DFT results

Compound, Space group, Case, Functional, "Calculated direct gap Eg,dir [eV]"
CdGaInSe2Te2, C2, uniaxial strain ∥ [001]: -2.4%, HSE06 hybrid DFT, 1.738
CaH2S2, P-3m1, -, B1WC, 4.962